Computed values

Task: estimate the hybrid DFT (HSE06) result for interstitial Au in beta-Si₃N₄ (charge 0, spin 1/2, about C3h symmetry, nucleus: Si with 4 N at 1.73 to 1.74 Å, 3.96 Å from the atom with the most spin, mean of 6 alike).
Answer: spin density integrated over the atom's Voronoi cell 0.002 electrons and d-orbital spin population in the atom's PAW sphere 0.001 electrons

Task: estimate the r²SCAN on HSE06 geometries result for a Fe-for-Zr substitution in monoclinic ZrO₂ (charge +2, spin 3, about C1 symmetry, nucleus: Zr with 7 O at 2.04 to 2.28 Å, 3.13 Å from the atom with the most spin).
Answer: spin density integrated over the atom's Voronoi cell 0.001 electrons

Q: What does r²SCAN on HSE06 geometries give for a Ti-for-Ga substitution in α-GaN (charge 0, spin 1/2, about Cs symmetry, nucleus: Ti with 4 N at 1.99 to 2.04 Å, part of the defect and with the most spin)?
A: The spin density integrated over the atom's Voronoi cell is 0.851 electrons.

Q: What does PBEsol on HSE06 geometries give for a N-for-O substitution in rutile SnO₂ (#136) (charge 0, spin 1/2, about C2v symmetry, nucleus: Sn with 5 O at 2.05 to 2.08 Å and 1 N at 2.11 Å, 2.11 Å from the atom with the most spin, mean of 2 alike)?
A: The spin density integrated over the atom's Voronoi cell is -0.005 electrons.

Q: What does DD-PBE0 on HSE06 geometries give for interstitial N in diamond cubic Si (#227) (charge 0, spin 1/2, about Cs symmetry, nucleus: Si with 1 N at 1.73 Å and 3 Si at 2.29 to 2.65 Å, with the most spin)?
A: The spin density integrated over the atom's Voronoi cell is 0.376 electrons.

Q: What does hybrid DFT (HSE06) give for a F–vacancy defect pair (F_C–V_Si) in 4H-SiC (4H polytype, charge -2, spin 1/2, on the hexagonal site of Si and the quasi-cubic site of C, about C1 symmetry, nucleus: Si with 4 C at 1.84 to 1.89 Å, 1.84 Å from the atom with the most spin)?
A: The spin density integrated over the atom's Voronoi cell is 0.009 electrons, the s-orbital spin population in the atom's PAW sphere is -0.004 electrons, the p contribution to the site's PAW-sphere spin magnetisation is -0.008 electrons and the d-orbital spin population in the atom's PAW sphere is 0.011 electrons.

Q: What does PBEsol on HSE06 geometries give for a F–F defect pair (F_O–Fᵢ) in bixbyite In₂O₃ (#206) (charge +1, spin 1/2, about C1 symmetry, nucleus: F with 3 In at 2.16 to 2.31 Å, 1 O at 2.39 Å and 1 F at 2.41 Å, part of the defect, 2.39 Å from the atom with the most spin)?
A: The spin density integrated over the atom's Voronoi cell is 0.033 electrons.

Q: What does PBEsol on HSE06 geometries give for a Si-for-Hf substitution in ordered Hf₀.₅Zr₀.₅O₂ (#7) (polar orthorhombic phase, Hf and Zr in alternate (001) planes, charge +1, spin 1/2, about C1 symmetry, nucleus: Hf with 7 O at 2.08 to 2.22 Å, 3.49 Å from the atom with the most spin)?
A: The spin density integrated over the atom's Voronoi cell is -0.001 electrons.

Q: What does PBEsol on HSE06 geometries give for a F-for-O substitution in HfSiO₄ (#141) (charge 0, spin 1/2, about Cs symmetry, nucleus: Si with 3 O at 1.61 to 1.62 Å and 1 Si at 2.66 Å, with the most spin) (remark: this charge is never the stable one)?
A: The spin density integrated over the atom's Voronoi cell is 0.412 electrons.

Task: estimate the PBEsol on HSE06 geometries result for interstitial C in wurtzite AlN (#186) (charge +1, spin 1/2, about Cs symmetry, nucleus: Al with 4 N at 1.86 to 1.90 Å, 4.46 Å from the atom with the most spin, mean of 2 alike).
Answer: spin density integrated over the atom's Voronoi cell 0.003 electrons

Q: What does DD-PBE0 on HSE06 geometries give for Ti on Si's site in Si2N2O (Cmc21) (charge -1, spin 1/2, about C1 symmetry, nucleus: Si with 1 O at 1.64 Å and 3 N at 1.67 to 1.74 Å, 3.09 Å from the atom with the most spin)?
A: The spin density integrated over the atom's Voronoi cell is 0.008 electrons.

Task: estimate the r²SCAN on HSE06 geometries result for interstitial C in α-Al2O3 (R-3c) (charge +3, spin 1/2, about C1 symmetry, nucleus: C with 3 O at 1.36 to 1.38 Å and 1 Al at 2.24 Å, part of the defect and with the most spin) (remark: a lower, rearranged state exists).
Answer: spin density integrated over the atom's Voronoi cell 0.655 electrons

Q: What does r²SCAN on HSE06 geometries give for a F–Ge defect pair (F_O–Ge_Si) in α-quartz SiO₂ (charge 0, spin 1/2, about C1 symmetry, nucleus: F with 1 Si at 1.58 Å, part of the defect, 2.93 Å from the atom with the most spin)?
A: The spin density integrated over the atom's Voronoi cell is 0.001 electrons.

Q: What does r²SCAN on HSE06 geometries give for a P-for-O substitution in monoclinic HfO₂ (#14) (charge +2, spin 1/2, on the O site with 3 Hf at a mean 2.08 Å, about C1 symmetry, nucleus: P with 1 O at 1.69 Å and 3 Hf at 2.50 to 2.82 Å, part of the defect and with the most spin) (remark: this charge is never the stable one)?
A: The spin density integrated over the atom's Voronoi cell is 0.551 electrons.

Q: What does hybrid DFT (HSE06) give for interstitial Ga in zinc-blende GaP (F-43m) (charge +2, spin 1/2, about Td symmetry, nucleus: P with 4 Ga at 2.33 to 2.37 Å, 4.57 Å from the atom with the most spin, mean of 12 alike)?
A: The spin density integrated over the atom's Voronoi cell is 0.006 electrons, the s-orbital spin population in the atom's PAW sphere is 0.001 electrons and the p contribution to the site's PAW-sphere spin magnetisation is 0.003 electrons.

Task: estimate the r²SCAN on HSE06 geometries result for a N–vacancy defect pair (N_C–V_C) in diamond (C) (charge -1, spin 1, about C3v symmetry, nucleus: C with 4 C at 1.54 to 1.56 Å, 2.45 Å from the atom with the most spin, mean of 6 alike).
Answer: spin density integrated over the atom's Voronoi cell 0.031 electrons

Task: estimate the PBEsol on HSE06 geometries result for a vacancy of Zn next to interstitial H in InGaZnO4 (P2/m) (Ga and Zn ordered in rows, charge 0, spin 1/2, about C1 symmetry, nucleus: Ga with 4 O at 1.82 to 1.88 Å, 2.69 Å from the atom with the most spin) (remark: this charge is never the stable one).
Answer: spin density integrated over the atom's Voronoi cell -0.002 electrons

Task: estimate the hybrid DFT (HSE06) result for a vacancy–H defect pair (V_As–Hᵢ) in ZB GaAs (charge +1, spin 1/2, about Cs symmetry, nucleus: Ga with 4 As at 2.45 to 2.47 Å, 4.09 Å from the atom with the most spin, mean of 2 alike) (remark: this charge is never the stable one).
Answer: spin density integrated over the atom's Voronoi cell 0.020 electrons, s-orbital spin population in the atom's PAW sphere 0.006 electrons, p contribution to the site's PAW-sphere spin magnetisation 0.009 electrons and d-orbital spin population in the atom's PAW sphere 0.002 electrons

Q: What does DD-PBE0 on HSE06 geometries give for interstitial Fe in zinc-blende SiGe (F-43m) (an ordered alloy, charge +1, spin 3/2, about C3v symmetry, nucleus: Si with 4 Ge at 2.40 Å, 4.65 Å from the atom with the most spin, mean of 3 alike)?
A: The spin density integrated over the atom's Voronoi cell is 0.007 electrons.

Q: What does DD-PBE0 on HSE06 geometries give for a substitutional N dopant in α-Ge (at the measured lattice, charge 0, spin 1/2, about C3v symmetry, nucleus: Ge with 4 Ge at 2.44 to 2.49 Å, 2.49 Å from the atom with the most spin, mean of 6 alike) (remark: probably depends on the cell's size; sensitive to the k-mesh)?
A: The spin density integrated over the atom's Voronoi cell is 0.018 electrons.

Task: estimate the DD-PBE0 on HSE06 geometries result for the In vacancy in zinc-blende InP (#216) (charge 0, spin 1/2, about Cs symmetry, nucleus: In with 4 P at 2.56 to 2.57 Å, 4.36 Å from the atom with the most spin, mean of 2 alike) (remark: a lower, rearranged state exists; the state is in doubt).
Answer: spin density integrated over the atom's Voronoi cell 0.021 electrons

Task: estimate the r²SCAN on HSE06 geometries result for a Cu-for-Ga substitution in monoclinic Ga₂O₃ (charge -1, spin 1/2, on the Ga site with 6 O at a mean 2.00 Å, about C1 symmetry, nucleus: Cu with 6 O at 1.95 to 2.25 Å, part of the defect and with the most spin).
Answer: spin density integrated over the atom's Voronoi cell 0.726 electrons

Q: What does PBEsol on HSE06 geometries give for interstitial H in alpha-quartz GeO₂ (charge 0, spin 1/2, about C1 symmetry, nucleus: Ge with 3 O at 1.78 to 1.82 Å, with the most spin) (remark: this charge is never the stable one)?
A: The spin density integrated over the atom's Voronoi cell is 0.376 electrons.